DFT results

formula, symmetry, case, method, remark, result
Nb2TaV2Al, C2/m, -, PET-MAD-S 1.6 (machine-learned potential), -, Hill-averaged shear modulus G_H 68.62 GPa; Hill Young's modulus E_H 178.7 GPa; maximum zone-centre vibrational frequency of the computational cell 455.9 1/cm; ΔE_mix vs. R-3m Nb2V3Al and R-3m Nb2Ta3Al -5.417 meV atom⁻¹; ν_VRH 0.302; polycrystalline longitudinal elastic wave velocity v_l 5.392 km/s
hexagonal Sc3Zr, "P-6m2, #187", "Hf(Zr), substituted fraction x = 1/9", DFT-LDA, -, density of states within about 0.4 eV of the Fermi energy 1.645 states/eV per atom
trigonal Al6N5As, "P31m, #157", -, DFT (PBEsol), -, volume per atom 11.9 Å³/atom
monoclinic ZnGa2PoTe3, "Cm, #8", -, r2SCAN meta-GGA, -, E_f -0.41 eV atom⁻¹
trigonal IrCo3Ni2(11-20) surface, "P3m1, #156", 6.4 Å thick, HISS, -, calculated bandgap 0.00 eV
CaGaBSnO6, R3, -, r2SCAN meta-GGA, -, calculated bandgap 3.53 eV
monoclinic AgAl(001) surface, "P21/m, #11", 13.3 Å thick, DFT (PBEsol), -, surface energy γ 1.11 J/m²
BaAg5Zn2, Immm, "(010) surface, 7.6 Å film", HSE06 hybrid DFT, -, calculated bandgap 0.00 eV
monoclinic InAl2P3(010) surface, "Cc, #9", 17.8 Å thick, r2SCAN meta-GGA, -, CBM depth below vacuum 4.13 eV
tetragonal SiO2, "I-42d, #122", "Li(Si), with 6.25% lithium", r2SCANh, "doubtful: the k-mesh, or the interpolation on it, may be too coarse", calculated E_LUMO − E_HOMO 0.399 eV
trigonal TiSi2, "P3212, #153", "Re(Ti), substituted fraction x = 1/9", HISS+SOC, -, density of states within about 0.4 eV of the Fermi energy 0.235 states/eV per atom
triclinic Gd2CuS2Te2O14, "P-1, #2", "neutral V(O) (site 1 of 7), 42 atoms per supercell, pure elements as reference", DFT (PBEsol), -, ΔE_f 2.51 eV
monoclinic TaI3Br, "C2/m, #12", -, HSE06+D3, -, calculated bandgap 1.05 eV
cubic TiIrCuAl(110) surface, "F-43m, #216", 10.7 Å thick, rMS-RPBEl, -, density of states within about 0.2 eV of the Fermi energy 0.636 states/eV per atom
RuCu3Al6, P3m1, -, r2SCAN meta-GGA, -, a-axis lattice constant 4.124 Å; unit-cell parameter c 10.09 Å
Cs2RuCl6, Fm-3m, "(110) surface, 7.2 Å film", HISS, -, ionisation energy 7.76 eV
tetragonal Ca4Au3Sb, "I4/mmm, #139", "Ni(Au) (14-fold site), substituted fraction x = 1/12", r2SCAN meta-GGA, -, a-axis lattice constant 5.217 Å; unit-cell parameter c 14.47 Å; ⟨d⟩ from the doped site to its 14 NNs 3.368 Å; volume change per atom -0.806 %
Hf2Ta2Se7Te, Pm, "neutral Se vacancy (site 3 of 7), 24-atom cell, from the pure elements", rVV10, -, ΔE_f 2.20 eV
hexagonal Mg4IrPdGe2, "P-6m2, #187", -, HSE06 hybrid DFT, -, bulk modulus K 98 GPa
TiMo2Al2, -, "(100) surface slab, about 10 Å thick, orientation given in the ordered crystal's axes, with germanium in place of the outermost aluminum", DFT (PBEsol), -, electron work function 4.49 eV
tetragonal MoIrCo3Ni3, "P-4m2, #115", "neutral V(Mo), 32 atoms per supercell", rVV10, -, density of states within about 0.4 eV of the Fermi energy 1.376 states/eV per atom; spin polarization ratio near the Fermi energy -17.75 %; total magnetic moment per cell 17.89 μ_B; largest local spin magnetic moment μ_spin 1.402 μ_B
tetragonal RuRh8(100) surface, "I4/mmm, #139", 12.0 Å thick, HSE06 hybrid DFT, -, calculated bandgap 0.00 eV
rhombohedral Pd2NiAu(10-10) surface, "R-3m, #166", 7.9 Å thick, HSE06 hybrid DFT, -, electron work function 4.82 eV
monoclinic Sr2Cu2ZrSe5, "C2/m, #12", "neutral V(Cu), 30 atoms per supercell, pure elements as reference", vdW-DF2, doubtful: it includes the strain energy of another functional's geometry, ΔE_f -0.21 eV